{"formula": "N diffusion along the Σ5 (001) twist grain boundary in bcc Mo", "xc": "RPBE", "remark": "the same calculation in r2SCAN missed its lab check", "energy of the substitutional N above the most stable state of N there [eV]": 1.70, "energy of the interstitial N above the most stable state of N there [eV]": 0.00}
{"formula": "a regular Si-O bond near the interface of HfO2/SiO2 on Si(110)", "case": "1.0 Å into the amorphous SiO2 from interface 1, the upper (110) face of Si against SiO2, total charge 0, reaction: among the atoms of Si-O + HF, a step that breaks O-H and F-H and forms O-H, Si-F, O-Hf and Si-F", "xc": "r²SCAN", "remark": "one path at one site in one model; not checked against measurements", "reaction energy (final less initial state) [eV]": 0.46}
{"formula": "zircon-type ZrSiO4", "case": "B(Si) center, each chemical potential set to the energy per atom of the pure element", "xc": "r2SCAN with HSE06 band edges", "remark": "not checked against measurements", "formation energy with Fermi level in mid gap [eV]": 2.38, "most stable charge with Fermi level in mid gap [e]": -1}
{"formula": "gas-phase ligand exchange between Ti(CH3)Cl3 and SiCl4 to form TiCl4 and SiCl3CH3", "xc": "PW6B95-D3(BJ)//ωB97X-D3(BJ)", "remark": "not checked against measurements", "activation enthalpy at 298 K (from separated reactants, singlet path) [kJ/mol]": 125.2}
{"formula": "RuOF4(a) → RuF4(a) + O(a) on the Ru(0001) surface with a preadsorbed oxygen density of 9.8 atoms/nm²", "case": "slab area 1.02 × 10⁻¹⁴ cm² per cell", "xc": "rev-vdW-DF2", "remark": "this method missed its lab check on clean surfaces' barriers; the layer rearranges into a higher form than its reference, and a lower one may exist", "activation barrier from the adsorbed reactant [eV]": 0.45}
{"formula": "heavily lead-doped β-Ga2O3 (C2/m) with dopants occupying 4.17% of the gallium sites (1.6×10²¹ atoms/cm³)", "case": "dopants: neutral and periodic, site neighbors: 6 O, lattice: undoped r2SCAN, site symmetry: m, SOC: off", "xc": "LAK on r2SCAN geometries", "remark": "not checked against measurements; another form is close in energy, and other methods may prefer it", "computed mean energy of the minority-spin impurity band in the gap (above the valence band edge) [eV]": 3.14, "computed bottom of the minority-spin impurity band in the gap (above the valence band edge) [eV]": 2.62, "computed top of the minority-spin impurity band in the gap (above the valence band edge) [eV]": 3.27, "filling of the minority-spin impurity band in the gap [%]": 0.0, "share on Pb of the minority-spin impurity band in the gap [%]": 37, "share on Pb's neighbors of the minority-spin impurity band in the gap [%]": 46}
{"formula": "amorphous InGaZnO_x (In/Ga/Zn molar ratio 1/3/6)", "case": "O atom (bonded to 1 Ga and 2 Zn; 3.12 Å from the defect) at an O vacancy with one H 4.2 Å away (charge -1; as H on metal; the missing O was bonded to 1 Ga and 3 Zn; the metals nearest to the vacant site are Zn at 1.4 Å, Zn at 1.4 Å, Zn at 1.6 Å, Zn at 3.4 Å and Zn at 3.4 Å)", "xc": "r²SCAN", "remark": "such values missed their lab check; a learned potential made the glass; metals trap two of the electrons, and in HSE06 such forms are almost never as stable as charge +1", "quadrupole coupling C_Q of ¹⁷O [MHz]": 4.84, "field-gradient asymmetry η": 0.47}
{"formula": "added sulfur atom in amorphous TiSi", "case": "one cell, most favorable site, Ti–2.39/2.41/2.45/2.46/2.46/2.48 Å, ZPE neglected", "xc": "r²SCAN", "remark": "not checked against measurements; a site's energy may be too low, if the glass itself settled; a most stable site has a host atom moved to another place, and a lower one may have been missed; a learned potential made the glass", "solution energy at the most stable site (per atom, from triplet S2 gas) [eV]": -2.23}